DFT results

compound	symmetry	case	functional	remark	calculated band gap [eV]
Ca₂AuO₂Br	R3̄m	-	DFT-HSE06	-	4.1
BaAl₂Si₂O₈	P3̄	-	DFT-r2SCAN	-	5.6
theta-MnN	-	-1.5% uniaxial deformation along [110]	DFT-r2SCAN	-	0.0
CaVO3	R3c	on the lattice of CaNbO3	HSE12	-	2.7
InGa₂Al₂N₅	Cm	-	WC	-	1.7
YSc2In3Te6	C2/m	-	B1WC	doubtful	0.3
WPd₃	Fmmm	-	DFT-PBEsol	-	0.0
Hf₂TaNb₃N₆	R32	-	PBEsol+DMFT	-	0.0